DFT results

r²SCAN with spin–orbit coupling predicts that Te$_{4}$V (P4/nbm) has a m$_{L}$(Te) with spins along the c direction of 0.000 μ_B, an orbital magnetic moment of vanadium with spins along the a axis of 0.013 μ_B and an orbital magnetic moment of tellurium with spins along the a axis of 0.010 μ_B.
r²SCAN+rVV10 with HSE06 band edges gives MgAl2S4 on Bi2Te2S (remark: this method failed a lab check: barrier for holes) a valence-band offset (Bi$_{2}$Te$_{2}$S minus MgAl$_{2}$S$_{4}$) of 0.372 eV.
r²SCAN with HSE06 band edges predicts that the N self-interstitial in trihafnium tetranitride (C2/m) (remark: further charges may be stable) has a (0/-) thermodynamic transition level below the conduction band edge of 0.10 eV.
r2SCAN gives BaO$_{8}$Ru$_{2}$ (C2/m) a magnon stiffness of 159 meV Å² and an exchange stiffness of 0.71 pJ/m.
r2SCAN gives CaLaMg (P4/nmm) an abs(C$_{Q}$) for Mg of 0.217 MHz and a highest Mg NQR frequency of 0.065 MHz.
HSE06 predicts that AgV2Br8 (C2/m) has a magnitude of the largest V magnetic moment within atomic spheres of 1.77 μ_B.
HSE06 predicts that Sr on La's site next to a vacancy of Al in rhombohedral LaAlO3 (R-3c) (remark: the host may rearrange around Sr_La–v_Al(+1); a lower state of Sr_La–v_Al(+1) may be missing; a level of Sr_La–v_Al may be missing; shallow levels aren't counted) has a highest charge state in which the defect is stable of 1 e.
HSE06 predicts that Cl$_{18}$ScTa$_{6}$ (R$\bar{3}$) has a computed electronic band gap of 0.69 eV.
r2SCAN gives Au$_{2}$La$_{4}$O$_{9}$ (Pbcn) a zz component of the Au electric-field-gradient tensor in its principal axis system of 12.0 ×10²¹ V/m², a η of the EFG at Au of 0.27, an abs(C$_{Q}$) for Au of 159 MHz and a highest Au NQR frequency of 80.3 MHz.
r²SCAN with HSE06 band edges predicts that a Ti-on-Sr antisite in strontium titanium trioxide (R$\bar{3}$c) (remark: further charges may be stable; By its imaginary polar vibration the perfect crystal would distort at 0 K, and these numbers are for the undistorted form) has a (2+/+) thermodynamic transition level below the conduction band edge of 0.62 eV.
r²SCAN with HSE06 band edges gives a Na-on-Hf antisite in NASICON-type As$_{3}$Hf$_{2}$NaO$_{12}$ (in the growth that favours it most) a defect formation energy of the -1 charge state for E$_{F}$ at the valence band edge of 8.02 eV, a defect formation energy of the -2 charge state for E$_{F}$ at the valence band edge of 10.02 eV and a defect formation energy of the -3 charge state for E$_{F}$ at the valence band edge of 12.23 eV.
r²SCAN with spin–orbit coupling gives NiPdPt$_{2}$ (P4/mmm) a m$_{L}$(Ni) with spins along the c direction of 0.036 μ_B, a m$_{L}$(Pd) with spins along the c direction of -0.001 μ_B, a m$_{L}$(Pt) with spins along the c direction of 0.081 μ_B, an orbital magnetic moment of nickel with spins along the a axis of 0.017 μ_B and an orbital magnetic moment of palladium with spins along the a axis of -0.018 μ_B.
r2SCAN gives AuBaPdSn$_{2}$ (P4/nmm) a zz component of the Au electric-field-gradient tensor in its principal axis system of -1.41 ×10²¹ V/m², a η of the EFG at Au of 0.00, an abs(C$_{Q}$) for Au of 18.6 MHz and a highest Au NQR frequency of 9.30 MHz.
r2SCAN gives AuK$_{2}$O$_{4}$P (P2$_{1}$/m) (at 300 K) a κ$_{L}$,a of 0.87 W m⁻¹ K⁻¹, a lattice thermal conductivity along the b axis of 1.4 W m⁻¹ K⁻¹ and a lattice part of the thermal conductivity along c of 1.3 W m⁻¹ K⁻¹.
r²SCAN with spin–orbit coupling predicts that Ba$_{2}$CrHfO$_{6}$ (I4/mmm) has a m$_{L}$(Cr) with spins along the c direction of -0.004 μ_B.
r²SCAN+rVV10 predicts that the 197Au Mössbauer spectrum of AgAuSe (P2$_{1}$) has a quadrupolar splitting for Au of -3.18 mm/s, a zz component of the Au electric-field-gradient tensor in its principal axis system of -28.4 ×10²¹ V/m² and a η of the EFG at Au of 0.58.